{"formula": "Ba2 Cd2 Cu2 S5", "sg": "C2/m, No. 12", "xc": "MACE-MPA-0 (machine-learned potential)", "heat of formation [eV atom⁻¹]": -1.0}
{"formula": "N1 Sc2 Zn1", "sg": "Cmcm, No. 63", "xc": "r2SCAN", "mean atomic volume [A^3/atom]": 15}
{"formula": "Au1 Cs1 P1 Rb1(010) surface", "sg": "Ama2, No. 40", "case": "thickness t = 15.2 Å", "xc": "r2SCAN+D4", "surface energy γ [J m⁻²]": 0.5}
{"formula": "In1 Mg7", "sg": "Fm3̄m, No. 225", "case": "Pb substitutional on In, on 1 of 8 sublattice sites", "xc": "BEEF-vdW", "average DOS within approximately ±0.4 eV of the Fermi level [states/eV per atom]": 0.426}
{"formula": "MoIrAl", "case": "(001) film, about 11 Å thick ({10-10} on the underlying hexagonal axes)", "xc": "PBEsol", "average DOS within approximately ±0.2 eV of the Fermi level [states/eV per atom]": 0.548}
{"formula": "I4 Mn1", "sg": "P1̄, No. 2", "case": "neutral vacant I site (1-fold site), 30 atoms per supercell", "xc": "PBEsol+DMFT", "largest screened d-shell local moment in the paramagnetic phase [μ_B]": 4.318, "instantaneous d-shell moment (maximum over sites) [μ_B]": 4.400}
{"formula": "MnFePt2Ni12", "sg": "P4/mmm", "case": "neutral Ni vacancy (next to 2 Fe, 8 Ni and 2 Pt), 32-atom cell", "xc": "r2SCAN", "remark": "doubtful: the average over energy may be far from the value at the Fermi level itself, and can even change the other way", "DOS spin polarization near EF [%]": -62.98}
{"formula": "Mo1 V3(110) surface", "sg": "Cmcm, No. 63", "case": "thickness t = 9.8 Å", "xc": "rev-vdW-DF2", "remark": "doubtful: it includes the strain energy of another functional's geometry", "surface energy γ [J m⁻²]": 3.0}
{"formula": "HfGeO4", "sg": "I41/a", "case": "(101) surface, 4.4 Å film", "xc": "MACE-MPA-0 (machine-learned potential)", "surface energy γ [J m⁻²]": 0.9}
{"formula": "PtPdZn4", "sg": "C2/m", "case": "(100) surface, 4.1 Å film", "xc": "HSE06", "remark": "doubtful: it includes the strain energy of another functional's geometry", "surface energy γ [J m⁻²]": 1.0}
{"formula": "O4 Ti1 V1", "sg": "Pca2₁, No. 29", "case": "Cr substitutional on vanadium, dopant: Cr, 12.5%", "xc": "HSE06", "total spin magnetic moment of the cell [μ_B]": 9, "largest local magnetic moment (spin contribution) [μ_B]": 2.549}
{"formula": "Hf1 Mn6 Ta5(010) surface", "sg": "Cmmm, No. 65", "case": "thickness t = 19.4 Å", "xc": "PBEsol+DMFT", "theoretical band gap [eV]": 0.0}
{"formula": "Os2 Si2 Y1", "sg": "I4/mmm, No. 139", "xc": "PET-OMat-S (machine-learned potential)", "mean atomic volume [A^3/atom]": 17}
{"formula": "HfTiCu3", "sg": "P4/nmm", "case": "(100) surface, 7.9 Å film", "xc": "LDA", "vacuum work function [eV]": 3.6}
{"formula": "La3Zn2", "sg": "I4/mmm", "xc": "r2SCAN", "mean atomic volume [A^3/atom]": 29}
{"formula": "In3 Sc10 Te3", "sg": "P6̄2m, No. 189", "case": "Ga substitutional on In, on 1 of 6 sublattice sites", "xc": "r2SCAN", "average DOS within approximately ±0.4 eV of the Fermi level [states/eV per atom]": 0.767}
{"formula": "SrAu6Si", "sg": "R-3m", "case": "(11-20) surface, 10.1 Å film", "xc": "r2SCAN", "surface energy γ [J m⁻²]": 0.9}
{"formula": "Hf2O", "case": "(001) film, about 8 Å thick, with Zr for the outermost Hf", "xc": "HSEsol", "theoretical band gap [eV]": 0.0}
{"formula": "Ba1 La1 Si2 Zn2(112̄0) surface", "sg": "P3̄m1, No. 164", "case": "thickness t = 8.5 Å", "xc": "HSE06", "remark": "doubtful: it includes the strain energy of another functional's geometry", "surface energy γ [J m⁻²]": 1.0}
{"formula": "Ba2 Cu1 F6", "sg": "Cmce, No. 64", "xc": "PBEsol", "largest local magnetic moment (spin contribution) [μ_B]": 0.708}
{"formula": "Ca2 Pt3 Si4 Ti1", "sg": "P4̄m2, No. 115", "case": "neutral vacant Ca site, 30 atoms per supercell", "xc": "r2SCAN", "average DOS within approximately ±0.4 eV of the Fermi level [states/eV per atom]": 0.498}
{"formula": "Mo2 Nb1 Ti1", "sg": "Fm3̄m, No. 225", "xc": "PBEsol", "average DOS within approximately ±0.2 eV of the Fermi level [states/eV per atom]": 1.108, "average band velocity magnitude at EF [10⁵ m/s]": 5.083, "polycrystalline shear modulus in the Voigt-Reuss-Hill approximation [GPa]": 50.39, "E_Hill [GPa]": 140.0, "C11 [GPa]": 317.8, "C12 [GPa]": 155.4}
{"formula": "Al5 Hf1 Rh2", "sg": "I4/mmm, No. 139", "xc": "PBEsol", "average DOS within approximately ±0.4 eV of the Fermi level [states/eV per atom]": 0.385}
{"formula": "Ge2 Mg1 O7 Zr1", "sg": "C2, No. 5", "case": "neutral interstitial H atom, 33 atoms per supercell", "xc": "r2SCAN0", "theoretical largest spacing between adjacent energy levels near the Fermi level [eV]": 4.613, "theoretical electronic gap between occupied and empty levels [eV]": 4.613, "total spin magnetic moment of the cell [μ_B]": 1, "largest local magnetic moment (spin contribution) [μ_B]": 0.682}